crystal; system; theory; energy relative to the unstrained cell [meV/atom]; mean in-plane stress, positive in tension [GPa]
tetragonal perovskite lead titanium oxide; +2.4% (100) biaxial strain; DFT (PBE); 4.925; 2.396